PBEsol run on bare Ru(0001), band of the twist of CH2 bonded to C and two Ru (one mode per cell) at the reacting site after the step Et* → CH2=CH2* + H* (earlier: Et is adsorbed alone), 1.0 nm² cell (remark: not checked against measurements; the product may have lower forms) finished: out-of-plane IR intensity per cell = 3.4 km/mol
r2SCAN ΔSCF run on non-crystalline In–Ga–Zn oxide with [In]:[Ga]:[Zn] = 2:1:2, O atom (neighbours Ga at 1.87 Å (which has 4 O), Zn at 2.04 Å (4 O), In at 2.14 Å (5 O), In at 2.38 Å (6 O)), defect-free, quenched sample 5 (remark: not checked against measurements; a learned potential made the glass) finished: O 1s core-level shift (CLS) from the mean O binding energy in the pristine film = 0.72 eV
r2SCAN on r2SCAN+rVV10 geometries run on Zr₂Al₂O₇ in non-crystalline form, reaction Al-O + HCl → Al-Cl + H-O of one molecule with one Al-O bond, at one 1.81 Å bond picked as typical, with the attacked Al bonded to 5 O, and the leaving O to 1 Al and 2 Zr at angles of 101° and 125° to the bond (remark: the same calculation in r2SCAN+rVV10 missed its lab check on reaction energies; a learned potential made the glass; other bonds change too; the search is unsure in glasses with a metal; the molecule falls apart with no barrier; the attacked bond doesn't fully break) finished: ΔEr with respect to the isolated gas molecule and the empty glass host (exothermic if < 0) = 2.00 eV
LAK on r2SCAN geometries run on amorphous In-Ga-O with In:Ga = 1:1, In atom (with a share of the trapped electrons; neighbours O at 2.06, 2.15 and 2.15 Å; nearest metal Ga at 2.57 Å; 1.32 Å from the defect) at an O vacancy (charge 0; the missing O was bonded to 1 In and 2 Ga; nearest metals In at 1.3 Å, Ga at 1.6 Å, In at 3.5 Å, Ga at 3.5 Å and Ga at 3.5 Å) (remark: such values missed their lab check, which had only other elements; a learned potential made the glass; includes a lasting rearrangement of the glass) finished: QCC C_Q for In-115 = -323 MHz, asymmetry parameter η of the electric field gradient tensor = 0.77
r2SCAN run on amorphous In-Ga-O with In:Ga = 2:1, O atom (bonded to 2 In and 1 Ga; 3.66 Å from the defect) at an O vacancy (charge +2; the missing O was bonded to 3 In and 1 Ga; nearest metals Ga at 1.8 Å, In at 2.1 Å, In at 2.1 Å, In at 2.6 Å and Ga at 3.8 Å) (remark: not checked against measurements; a learned potential made the glass; includes a lasting rearrangement of the glass; without the cell's charged background, about 0.2 eV higher per unit of positive charge; with the core hole its sign may differ) finished: initial-state O 1s core-level binding energy shift relative to the O average in the defect-free film = -0.01 eV, ΔEB(O 1s, initial state) with respect to the same site in the defect-free cell = -0.04 eV
TASK on r2SCAN+rVV10 geometries run on shorted Hf₀.₅Zr₀.₅O₂-based FeCAP (Pca21 phase, (111) orientation) with Rh(111) electrodes, 6 cation planes thick, ordered alloy, fcc Rh strained to fit the film, abrupt single-domain model, polarization counted from cubic fluorite, with 1/2 O added and 1/2 H added for each outermost cation at its top interface, polarized away from the top interface (remark: not checked against measurements) finished: change in electron barrier height at the top interface relative to the stoichiometric interface = 0.23 eV
RPBE on rescaled r2SCAN geometries run on an extra Cl atom in amorphous Ta75Si25, mean over cells, without zero-point energy (remark: not checked against measurements; for H in metallic glasses such barriers are mostly above the measured ones; a learned potential made the glass) finished: Ea for permeation from Cl₂(g) per atom = 3.34 eV
HSE06 run on HfO2 (Pca21), Si on Hf's site next to interstitial O, charge -1, spin 1/2, about C1 symmetry, nucleus: Hf with 8 O at 2.12 to 2.44 Å, 2.26 Å from the atom with the most spin (remark: this charge is never the stable one; the electron may be partly the host's own; the isotropic part lacks core polarization) finished: hafnium-177 hyperfine interaction tensor eigenvalue closest to zero = -16.7 MHz, ¹⁷⁷Hf principal hyperfine coupling constant (middle by magnitude) = -17.2 MHz, ¹⁷⁷Hf HFC principal value Aii (greatest in magnitude) = -19.7 MHz